DFT results

According to DFT-r2SCAN, Mn6Ga2C (space group P4/mmm) has a resistivity times mean free path along worst axis of 17.9 ×10⁻¹⁶ Ω m² and a spin polarisation of current of 55 %.